{"compound": "monoclinic Sb₂AsS₂", "space_group": "C2/m", "system": "chromium substitutional on antimony (3-fold site), 1 in 12", "method": "r2SCAN+D3(BJ)", "total spin moment per cell [Bohr magnetons]": 3, "largest local magnetic moment (spin contribution) [Bohr magnetons]": 3.001}
{"compound": "monoclinic Ba₃Al₂Sn₃", "space_group": "P2₁/m", "system": "neutral tin antisite on the aluminum site, 32-atom cell, from the pure elements", "method": "PET-OMat-S (machine-learned potential)", "formation energy E_f [eV]": -0.19}
{"compound": "tetragonal Li₂MgCdBi₂", "space_group": "P4̄m2", "system": "silver substitutional on magnesium, 1 in 4", "method": "MACE-MPA-0 (machine-learned potential)", "substitution energy [eV]": 0.61}
{"compound": "trigonal V₂W₅C₂N₅", "space_group": "P3m1", "system": "molybdenum substitutional on tungsten (site 4 of 5), 20% Mo", "method": "HSE12s", "near-Fermi-level density of states (DOS, window half-width ≈ 0.4 eV) [states/eV per atom]": 0.262}